Calculated properties

The reaction O-SiMe3* + H2O2 → O-SiMe2(OMe)* + H2O (oxidant's insertion; following O-H* + SiMe3(NMe2) → O-SiMe3* + HNMe2; the grafted Si is bonded to one O of the surface) on α-cristobalite SiO2(101) with 4.9 single Si-OH groups per nm² (periodic surface cell, 1.63 nm²) was studied in HSE06-D3(BJ)//r2SCAN+rVV10 (remark: not checked against measurements), where its activation barrier (from the adsorbed state) equals 1.85 eV, its transition-state energy (relative to the separated reactants) equals 1.14 eV and its reverse barrier (from the adsorbed products) equals 5.37 eV. Within optB88-vdW//r2SCAN+rVV10, the reaction Si-H* + HfCp(OMe)3 → Si-Hf(C5H5)(OMe)2* + MeOH (HfCp(OMe)3 = (cyclopentadienyl)trimethoxohafnium) on Si(100)-(2×1):H with one H per dimer atom (simulation cell cross-section 1.18 nm²) (remark: r2SCAN+rVV10 missed its lab check on barriers) is found to have an activation barrier (from the adsorbed state) of 1.22 eV and a transition-state energy (relative to the separated reactants) of 0.50 eV.